Calculated properties

clean Cu(111) surface, reaction [I]* + Ru(EtCp)2 → EtCp* + [I]Ru(EtCp) (Ru(EtCp)2 = bis(ethylcyclopentadienyl)ruthenium) at a full inhibitor layer of iodoethane (bound by EtI → C2H5* + I*; 2.7 per nm²), less one molecule per cell,, 1.48 nm² surface unit cell by r2SCAN+rVV10 (remark: an unconfirmed saddle) -> TS bond length of the reacting Ru–I pair 3.12 Å, shortest reacting Ru–C distance at the TS (of 5) 2.19 Å, longest reacting Ru–C distance at the TS (of 5) 2.96 Å, TS bond length of the reacting C–Cu pair 2.37 Å